| Compound | Symmetry | System | experiment | Theory | Remark | Bulk modulus [GPa] |
|---|---|---|---|---|---|---|
| GdScGa | #139 | - | - | PET-OMat-S (machine-learned potential) | - | 53 |
| Sc5PdGa4 | #123 | - | - | PET-OMat-S (machine-learned potential) | - | 82 |
| Ba2CoNiSb2 | #187 | - | - | DFT-PBEsol | - | 56 |
| InAlB2N4 | #121 | - | - | DFT-r2SCAN | - | 245 |
| WPd2Au | R-3m | - | - | PET-MAD-S 1.6 (machine-learned potential) | - | 168 |
| Li2CaGeSe4 | I-42m | - | - | DFT-PBEsol | - | 37 |
| VAu | R-3m | - | - | DFT-PBEsol | - | 197 |
| Ba4SbTe2Br | #139 | - | - | DFT-r2SCAN | - | 28 |
| CsRbLi2Te2 | #99 | - | - | MACE-MPA-0 (machine-learned potential) | - | 16 |
| LaRhAl4Si2 | #123 | - | - | DFT-r2SCAN | - | 106 |
| Ca3TaO6 | #12 | - | - | MACE-MPA-0 (machine-learned potential) | - | 100 |
| Ir3Co4 | #44 | - | - | SevenNet-0 (machine-learned potential) | not the ground state | 253 |
| Mg3LaHf2 | #123 | - | - | DFT-PBEsol | - | 58 |
| Cd2Mg2SeTe3 | #156 | - | - | MACE-MPA-0 (machine-learned potential) | - | 35 |
| KTlI2 | #166 | - | - | N12 | - | 12 |
| Ti2VPtN | P4/mmm | - | - | PET-OMAD-S (machine-learned potential) | - | 212 |
| TaMoIr2Co4 | #38 | - | - | DFT-r2SCAN | - | 261 |
| Cs2KRbTe6 | Cm | - | - | DFT-r2SCAN | - | 13 |
| Al4B2As5Sb | #156 | constrained to the Ga4B2As5Sb lattice | - | DFT-PBEsol | - | 81 |
| Ba2Zn2Se3S | C2/m | - | - | PET-OMat-S+D3(BJ) (machine-learned potential) | - | 26 |
| Sc2Fe2Al | #71 | - | - | PET-OMat-S (machine-learned potential) | - | 104 |
| UAsSe | #129 | - | bulk modulus 99 GPa | DFT-PBEsol | - | 99 |
| Li2CdSn | #225 | constrained to the Li2CdGe lattice | - | DFT (LDA) | - | 86 |
| Ta2MoO6 | #162 | - | - | MACE-MPA-0 (machine-learned potential) | - | 171 |